Simulation summary

compound, system, theory, remark, XPS binding-energy shift of Si 2p from the same atom's defect-free value [eV]
SiO2 on Si(001) under 1.5% biaxial compression, Si atom (bonded to 4 Si at 2.31 to 2.34 Å; 4.4 Å from the defect's centre; 7.7 Å into the Si from the interface) at interstitial H (charge -1; 9.0 Å into the Si from the interface) in a stack, HSE06 ΔSCF, atoms' shifts narrowly missed their lab check; one small model of the interface; the frozen core made Si's shifts 12% too large in test molecules, -0.32